Simulation summary

compound; case; theory; remark; thermochemical threshold at 0 K [eV]
gas-phase dissociative electron attachment e⁻ + Si(NH2)(OMe) → Si(OMe)⁻ + NH2; -; r²SCAN-D4//ωB97X-D3(BJ); not checked against measurements; 3.62
the gas-phase dissociative ionization e⁻ + SOI2 → SI2⁺ + O + 2 e⁻; -; CCSD(T)//ωB97X-D3(BJ); not checked against measurements; 12.49
gas-phase EI fragmentation pathway ZrCl₃ + e⁻ → ZrCl₂ + Cl⁺ + 2e⁻; -; PBE0-D3(BJ)//ωB97X-D3(BJ); not checked against measurements; 18.19
the gas-phase ion-pair formation e⁻ + TiHCl3 → TiCl3⁺ + H⁻ + e⁻; -; PBE0-D3(BJ)//ωB97X-D3(BJ); not checked against measurements; 10.38
the gas-phase dissociative ionization e⁻ + TaCl3Br2 → TaCl3Br⁺ + Br + 2 e⁻; -; PBE0-D3(BJ)//ωB97X-D3(BJ); not checked against measurements; 10.02
gas-phase dissociative ionization e⁻ + GeH2(iPr) → GeH2 + iPr⁺ + 2 e⁻; -; ωB97M-V//ωB97X-D3(BJ); not checked against measurements; 9.03
the gas-phase ion-pair formation e⁻ + HN3 → NNN⁺ + H⁻ + e⁻; parent molecule: hydrazoic acid; ωB97M-V//ωB97X-D3(BJ); not checked against measurements; 13.92
gas-phase dissociative ionization e⁻ + Et2O → CH3CH2OCH2⁺ + CH3 + 2 e⁻; parent molecule: diethyl ether; PBE0-D3(BJ)//ωB97X-D3(BJ); -; 10.46